Calculated properties

| crystal | symmetry | theory | theoretical density [g cm⁻³] | E_hull (compound itself excluded from the hull) [meV/atom] | cohesion energy [eV/atom] |
|---|---|---|---|---|---|
| LiCuAl₂O₄ | P-3m1 | r2SCAN | 4.38 | 2 | 5.63 |